DFT results

Calculations on one HF molecule on free-standing monolayer h-BN with a triangular nine-atom hole (six B and three N) whose 9 rim atoms each carry one H (in its well within the opening) with HSE06-D3(BJ) on r2SCAN+rVV10 geometries yield a computed Γ–Γ electronic gap with 96 membrane atoms per supercell of 5.47 eV.